| Compound | Symmetry | Theory | Electrons per atom (filled shells, O 2p) | Band centre from the valence band top (filled shells, O 2p) [eV] |
|---|---|---|---|---|
| KMn(SeO4)2 | P-1 | DFT (r2SCAN) | 4.9 | -3.51 |